Calculated properties

PET-MAD-S 1.6 (machine-learned potential) run on MgCdSTe (No. 156) finished: volume per atom = 29 Å3/atom